Formula, Case, Method, Remark, Result
clean Ru(0001), "reaction [C4H10O3P]* + MoCl5 → Cl* + [C4H10O3P]MoCl4* at a full inhibitor layer of butylphosphonic acid (bound by BuPO3H2 → PC4H10O3* + ½ H2; 5.7 per nm²), less one molecule per cell,, in-plane cell area 1.57 nm², pressure of the gas 10 Pa", transition-state theory on r²SCAN+rVV10, "not checked against measurements; each molecule is taken to wait as the bound ion; from a constrained structure, not a true saddle; includes a rearrangement of the surface; the adsorbed precursor is ionized, so this holds only at about one per cell; the reference layer relaxed to a lower form; the top may be a constrained point on the way into the layer; with estimated vibrations", "Arrhenius activation energy at 400 °C, relative to the adsorbed state 1.07 eV; lg(A/s⁻¹) for the forward reaction of the adsorbed reactant, T = 400 °C 12.2; log10 of the first-order rate constant for reaction of the adsorbed species, in s⁻¹, at 400 °C 4.2"
"methylated a-SiO2 representing SiOCH, with surface densities of 2.8 nm⁻² for Si-CH3 and 1.4 nm⁻² for OH", "reaction O-H* + Ru(dmpd)2 → O-Ru(dmpd)* + Hdmpd (Ru(dmpd)2 = bis(2,4-dimethylpentadienyl)ruthenium), in-plane cell area 1.45 nm², pressure of the gas 10 Pa", transition-state theory on ωB97M-V//r²SCAN+rVV10, r2SCAN+rVV10 missed its lab check on sticking probabilities; one patch of a glass that a learned potential made; the saddle may be that of another motion; the slab may have a lower form, "Arrhenius activation energy at 250 °C, relative to the adsorbed state 1.45 eV; log10 of the first-order rate constant for reaction of the adsorbed species, in s⁻¹, at 250 °C -0.4; log10 of the rate constant of the reverse reaction in s⁻¹ at 250 °C 4.5; log10 of the reaction probability at 250 °C -9.4"
bare W(110), "reaction HfCl4 → HfCl3* + Cl* at a full inhibitor layer of 1,2-ethanedithiol (bound by ethanedithiol → C2H4* + 2 S* + H2; 2.0 per nm²), less one molecule per cell,, 1.48 nm² cell, gas at 10 Pa", transition-state theory on optB88-vdW//r²SCAN+rVV10, "not checked against measurements; from a constrained structure, not a true saddle; the inhibitors move aside, over an unknown barrier; with estimated vibrations", "Arrhenius activation energy at 250 °C, relative to the adsorbed state 0.27 eV; log10 of the first-order rate constant for reaction of the adsorbed species, in s⁻¹, at 250 °C 10.5; log10 of the rate constant of the reverse reaction in s⁻¹ at 250 °C 12.6; log10 of the forward rate per site in s⁻¹ at 250 °C, ignoring the reverse reaction 4.1"
bare (100) face of TiN, "reaction iPrOH → C3H7O* + H* (by C-H scission, on the surface's metal atoms; iPrOH = isopropanol), in-plane cell area 1.16 nm², pressure of the gas 10 Pa", transition-state theory on optB88-vdW//r²SCAN+rVV10, r2SCAN+rVV10 missed its lab check on sticking probabilities; its electronic state is in doubt; with estimated vibrations, "Arrhenius activation energy at 250 °C, relative to the adsorbed state 1.67 eV; log10 of the first-order rate constant for reaction of the adsorbed species, in s⁻¹, at 250 °C -3.3"